Calculated properties

orthorhombic La2Pt3As (No. 69), phosphorus substituting for arsenic (P_As), site fraction 1/6
functional: r2SCAN meta-GGA
energy of substitution: -0.37 eV

Ba2ScSbO6 (Fm-3m), Ge substituting for Sb, 1 in 4
functional: GGA-PBEsol
energy of substitution: 1.46 eV

Ti6FeIn2 (P-62m), Hf substituting for Ti (13-fold site), 1 in 18
functional: HSE06 hybrid DFT
energy of substitution: 0.05 eV

tetragonal Sr2MgIn3Al4 (No. 115), cadmium substituting for aluminum (Cd_Al) (site 1 of 3), site fraction 1/16
functional: HSE06 hybrid DFT
energy of substitution: -0.26 eV

orthorhombic Sc4Ga3Ge (No. 25), silicon substituting for gallium (Si_Ga) (site 1 of 3), site fraction 1/12
functional: r2SCAN meta-GGA
energy of substitution: -0.45 eV

ScZr3O (Pm-3m), Ti substituting for Sc, 1 in 8
functional: r2SCAN meta-GGA
energy of substitution: -0.07 eV

thiogallate-type CdAl2Se4, gallium substituting for aluminum (Ga_Al) (site 1 of 2), site fraction 1/10
functional: DFT-LDA
energy of substitution: 0.76 eV

trigonal MgYRh (No. 157), hafnium substituting for yttrium (Hf_Y), site fraction 1/9
functional: r2SCAN-L
remark: doubtful: it includes the strain energy of another functional's geometry
energy of substitution: 0.62 eV

CsLiMnTe2 (I-4m2), Cu substituting for Mn, 1 in 5
functional: PET-OMat-S (machine-learned potential)
remark: not the ground state
energy of substitution: 0.39 eV

L12 Pt3Sn (No. 221), lead substituting for tin (Pb_Sn), site fraction 1/8
functional: SG4
remark: doubtful: it includes the strain energy of another functional's geometry
energy of substitution: 1.42 eV

Y5SbSe4 (C2/m), Br substituting for Se (site 2 of 2), 1 in 20
functional: r2SCAN meta-GGA
remark: doubtful
energy of substitution: 1.75 eV

rhombohedral Hf6C5 (No. 166), titanium substituting for hafnium (Ti_Hf) (site 2 of 3), site fraction 1/18
functional: SevenNet-0 (machine-learned potential)
remark: doubtful: it relaxed to a cell whose proportions differ from the given one's by over 8%
energy of substitution: 0.30 eV

rhombohedral La2PbSnO6 (No. 146), phosphorus substituting for oxygen (P_O) (3-fold site), site fraction 1/24
functional: HSE06 hybrid DFT
remark: doubtful: the cell isn't fully relaxed
energy of substitution: 4.80 eV

tetragonal Sr2Au2Bi (No. 127), indium substituting for gold (In_Au), site fraction 1/12
functional: r2SCAN meta-GGA
energy of substitution: 0.65 eV

monoclinic InAl3P4 (No. 6), silicon substituting for aluminum (Si_Al) (site 2 of 3), site fraction 1/12
functional: GGA-PBEsol
energy of substitution: 1.70 eV

Mg2LaPt2 (I4/mmm), Co substituting for Pt, 1 in 10
functional: PET-OMat-S (machine-learned potential)
energy of substitution: 2.42 eV